Ga substituting for Zn in Cu2ZnSiSe4 [I-42m] (1 in 4) was studied in GGA-PBEsol, where its substitution energy equals 0.88 eV.
CrB-type ScSi [Cmcm] was studied in r²SCAN-L, where its mean density of states in a window of roughly ±0.4 eV centred on E_F equals 0.530 states/eV per atom.
Within r²SCAN+SOC, Ti4NbRu5(110) [P4/mmm] (6.5 Å thick) is found to have a mean density of states in a window of roughly ±0.2 eV centred on E_F of 0.729 states/eV per atom.
A phosphorus atom occupying a sulfur lattice site (next to 3 W) in a sheet of TaW2SnS8 (substituted fraction x = 1/32) was studied in GGA-PBEsol, where its work function equals 5.80 eV.
P substituting for S (site 4 of 5) in Zr2Sn2S5Se3 [P3m1] (1 in 20) was studied in r²SCAN+D3(BJ), where its unit cell dimension a equals 3.731 Å, its unit-cell parameter c equals 23.79 Å, its mean dopant–neighbour distance over the 3 closest atoms equals 2.610 Å and its atomic volume change ΔΩ/Ω_0 equals -0.537 %.
Within SevenNet-l3i5 (machine-learned potential), a neutral magnesium-site vacancy (next to 3 S and 1 Se) in ordered Mg0.5Cd0.5S0.75Se0.25 [R3m] (32-atom supercell, referenced to the pure elements) is found to have a formation enthalpy of 4.51 eV.
Within DD-r²SCANH, a boron atom occupying a silicon lattice site in CaZnSi2O6 clinopyroxene (substituted fraction x = 1/8) is found to have a calculated E_gap (HOMO-LUMO) of 4.799 eV, a net spin magnetic moment per cell of 1 μB and a largest local magnetic moment (spin contribution) of 0.682 μB.
Hf7NbRh2Zn2 [P4mm] (dopant pair: middle) was studied in r²SCAN (remark: doubtful), where its binding energy E_b of the defect pair (negative for attraction) equals 0.017 eV.